Computed values

According to r2SCAN meta-GGA, Zr3VCo2 [Fmm2] (remark: doubtful: the cell and its end members may not have kept one structure) has an energy of mixing from V2Co and Zr2Co in the I4/mcm structure of 98.65 meV/atom.
At the r²SCAN-L level, CoVZr [Imma, no. 74] (remark: doubtful: it includes the strain energy of another functional's geometry) shows an energy of mixing from V2Co and Zr2Co in the I4/mcm structure of -68.64 meV/atom.